DFT results

DFT (LDA) gives monoclinic InAgSc [Pm, #6] a DOS near E$_F$ (about ±0.4 eV) of 0.719 states/eV per atom.